crystal & symmetry & system & method & Bader charge of the Ba atom in charge state -1 [e] \\
\hline
YAG (Al$_{5}$O$_{12}$Y$_{3}$) & Ia$\bar{3}$d & yttrium-site barium & DFT-r2SCAN & 1.51 \\